Simulation summary

DFT-r2SCAN gives a (101)-oriented surface of YPd$_{5}$Al$_{2}$ (space group #139) (outermost layer Pd, subsurface Pd and Al and, on the other side, outermost layer Pd, subsurface Al, Pd and Y) a mean surface energy of 1.69 J/m² and a mean tensile surface stress averaged over directions of 1.4 N/m.
DFT-r2SCAN gives a (311)-oriented surface of Nowotny–Juza LiZnN (outermost layer half a layer of Li, subsurface N and, on the other side, outermost layer half a layer of Li, subsurface Zn) a mean surface energy of 1.69 J/m² and a mean tensile surface stress averaged over directions of 1.2 N/m.